| compound | space group | system | functional | remark | result |
|---|---|---|---|---|---|
| Si4CSn3 | #25 | +2% (001) biaxial strain | SCAN | - | N(E) within ~0.2 eV of EF 0.118 states/eV per atom |
| VAu2 | #63 | -4.5% uniaxial deformation along [100], cell otherwise fixed | PBEsol+DMFT | - | maximum dynamically screened moment of a d shell in the paramagnetic state 1.917 Bohr magnetons; largest unscreened (instantaneous) d-shell local moment 2.578 Bohr magnetons |
| ScNaV2O7 | C2 | - | GGA-PBEsol | - | effective mass of electrons 1.90 m0 |
| Ga5As2Bi3 | #119 | - | GGA-PBEsol | - | N(E) within ~0.2 eV of EF 0.092 states/eV per atom |
| CF3I | #64 | - | HISS | - | computed band gap Eg 5.20 eV |
| ordered FeI2.5Br0.5 | #8 | - | HSE | - | orientationally averaged effective hole mass (harmonic average) 0.638 m0; maximum spin magnetic moment on a single atom 3.989 Bohr magnetons |
| Ru2CuAl4 | #139 | - | PET-OMat-S (machine-learned potential) | - | C44 84.50 GPa; Voigt-Reuss-Hill Poisson ratio ν_VRH 0.337 |
| TiNb2Si2 | #127 | - | MS-B86bl | doubtful: it includes the strain energy of another functional's geometry | formation energy from the elements -0.76 eV per atom |